DFT results

formula; theory; activation entropy ΔS‡ at 298 K and 1 bar for the singlet pathway from isolated reactants [J/(mol K)]; zero-point energy correction to the activation enthalpy from separated reactants (singlet pathway) [kJ mol⁻¹]
gas-phase protolysis MoH2Cp2 + CH3CH(CH3)OH → MoH(CH3CH(CH3)O)Cp2 + H2; ωB97X-D3(BJ); -167.5; -12.8